Computed values

Ca3Tl5 (Cmcm), after r2SCAN structural relaxation, unit cell with b < a < c by DFT-PBEsol → a-axis ρ₀λ figure of merit in the constant-mean-free-path approximation 24.4 ×10⁻¹⁶ Ω m², (ρ₀λ)_b, constant mean free path 27.6 ×10⁻¹⁶ Ω m², ρ₀λ product along c (constant mean free path approximation) 24.3 ×10⁻¹⁶ Ω m², ρ×λ figure of merit (constant mean free path, from the isotropic average of the conductivity tensor) 25.4 ×10⁻¹⁶ Ω m²
methylated amorphous SiO2 as a model for SiOCH, with 2.8 Si–CH3 nm⁻² and 1.4 OH nm⁻², reaction [C4H11O3Si]* + Ru(tmm)(CO)3 → [C4H11O3Si]Ru(tmm)(CO)2* + CO (Ru(tmm)(CO)3 = tricarbonyl(trimethylenemethane)ruthenium) at a full inhibitor layer of butyltrihydroxysilane (bound by Si(nBu)(OH)3 → SiC4H11O3* + H*; 2.8 per nm²), 1.45 nm² periodic slab model by r²SCAN+rVV10 (remark: not checked against measurements; an unconfirmed saddle; one patch of a glass that a learned potential made; the slab may have a lower form) → apparent activation energy relative to the separated reactants 1.29 eV, energy barrier with respect to the adsorbed state 1.91 eV
amorphous Si3N4 with 4.3 NH2 and 4.3 NH per nm², reaction N-H* + SiHCl3 → N-SiCl3* + H2, 1.16 nm² cell, gas at 10 Pa by transition-state theory on rev-vdW-DF2//r²SCAN+rVV10 (remark: this method missed its lab check on sticking probabilities; includes a surface proton's move; its edge-sharing tetrahedra may be unusually reactive; one patch of a glass that a learned potential made; other bonds change too; the slab has a lower form; with estimated vibrations) → lg(r_net / s⁻¹) per site, competing pathways excluded, T = 150 °C -2.7, lg(r_net / s⁻¹) per site, competing pathways excluded, T = 250 °C -2.4, lg(r_net / s⁻¹) per site, competing pathways excluded, T = 350 °C -2.2, lg(r_net / s⁻¹) per site, competing pathways excluded, T = 450 °C -2.0
low-density non-crystalline InGaZnO4 (mass density 4.75 g/cm³), O atom (bonded to 2 In, 1 Ga and 1 Zn at 1.86 to 2.31 Å), defect-free, melt-quenched sample 5 by r²SCAN with semicore states (remark: such values missed their lab check; a learned potential made the glass) → ¹⁷O quadrupole coupling constant (C_Q) -1.95 MHz
HfO2, polar orthorhombic phase (Pca21), lattice-matched to the polar phase's (011) plane under -2% biaxial strain, in its own preferred orientation by energy by r²SCAN+rVV10 (remark: not checked against measurements) → pseudocubic lattice parameter, shortest axis 5.023 Å, second-longest pseudocubic lattice parameter 5.033 Å, largest pseudocubic lattice parameter 5.126 Å
gas-phase dissociative electron attachment e⁻ + SiCl(NMe2)2 → SiCl(NMe2) + NMe2⁻ by r²SCAN-D4//ωB97X-D3(BJ) (remark: not checked against measurements) → thermodynamic threshold (T = 0 K) 1.57 eV
Ru substituting for Si at the (131) twin boundary in C54 TiSi2, one solute atom per 0.73 nm², with a the shortest axis and c the longest by DFT-r2SCAN (remark: not checked against measurements) → Rice-Wang change in cleavage work per impurity atom (negative when embrittling), impurity at its minimum-energy site on either cleaved surface 0.20 eV, ΔW_sep per unit area with the solute on its preferred fracture surface, at the most stable site 0.04 J/m², surface segregation energy from a substitutional site in bulk TiSi2, solute at its most stable site on either fracture surface (negative if bound) -1.24 eV
otherwise H-covered Si(001)-2×1, reaction SiH2Cl2(g) → SiH2Cl* + Cl* (dissociative adsorption) at neighbouring atoms of two dimers in one row (bare Si and bare Si), 2.36 nm² cell by transition-state theory on RPBE//r²SCAN+rVV10 (remark: r2SCAN+rVV10 missed its lab check on barriers) → log10 of the reaction rate per free site in s⁻¹ from the gas at 1 Torr and 400 °C -2.9, log10 of the reaction rate per free site in s⁻¹ from the gas at 1 Torr and 600 °C -1.8, log10 of the reaction rate per free site in s⁻¹ from the gas at 1 Torr and 800 °C -1.1, log10 of the reaction rate per free site in s⁻¹ from the gas at 1 Torr and 1000 °C -0.6
Pt (Fm-3m), free-standing 0.9 nm thick (111) film, 4 atomic layers by RPBE on rescaled PBEsol geometries (remark: this method missed its lab check on elements' work functions) → workfunction ϕ 5.54 eV
surface-bound Al(CH3CH(CH2)CH3)Cl2 on Al3Sc (111), Al/Sc-terminated by detailed balance with unit sticking on r²SCAN+rVV10//rev-vdW-DF2 (remark: the same calculation in rev-vdW-DF2 missed its lab check on binding energies) → log₁₀ of the desorption rate coefficient in s⁻¹ at 200 °C -2.6, log₁₀ of the desorption rate coefficient in s⁻¹ at 300 °C 0.9, log₁₀ of the desorption rate coefficient in s⁻¹ at 400 °C 3.4
decomposition of surface-bound CH3C(CH)C(CH2)CH3 to surface-bound CH3C(C)C(CH2)CH3 and hydrogen adatom on Ru(0001) by harmonic transition-state theory on rev-vdW-DF2 (remark: this method missed its lab check on barriers) → log10 of the forward rate coefficient in s⁻¹ at 200 °C 11.4, log10 of the forward rate coefficient in s⁻¹ at 300 °C 11.7, log10 of the forward rate coefficient in s⁻¹ at 400 °C 12.0, log10(k_rev/s⁻¹) at 300 °C, per site at unit coverages 8.1
decomposition of surface-bound NH3 to surface-bound NH2 and H on Mo(110) with 8.9 coadsorbed Cl atoms per nm², periodic surface cell of 1.12 square nanometres by RPBE//rev-vdW-DF2 (remark: the layer rearranges into a higher form than its reference, and a lower one may exist; the barrier may be too high, as the path starts above the reactants' lowest state; the reactant is unbound in this method, so this means little) → activation energy (E_a) relative to the adsorbed reactant state 1.47 eV
4H-SiC (P63mc) at a substitutional Sn doping level of 7.6×10²⁰/cm³ (1.56% of C lattice sites), uncharged dopants in a regular array, each on a hexagonal site next to 4 silicon atoms, r2SCAN lattice as before doping, 3m symmetry at the dopant, SOC ignored by LAK on r²SCAN geometries (remark: not checked against measurements; another form is close in energy, and other methods may prefer it) → ΔE_V on doping (host-core aligned) -0.140 eV, Bloch character retained by the valence band edge 80 %, fraction of the valence band edge state on tin 1.7 %, host-core-aligned shift of the conduction band minimum (CBM) with doping -0.054 eV, unfolded spectral weight of the conduction band minimum 92 %, fraction of the conduction band edge state on tin 2.4 %